## Pnma IrGe(101) on Fd-3m Ge(111)
r2SCAN+rVV10 results
remark: this method failed a lab check: work of separation
work of separation: 2.21 J/m²

## I4/mmm NbGa3(001) on Cc Ga2Se3(010)
r2SCAN+rVV10 with HSE06 band edges results
remark: this method failed a lab check: a barrier's change between two metals on one substrate
electron barrier: 0.788 eV
hole barrier: 1.27 eV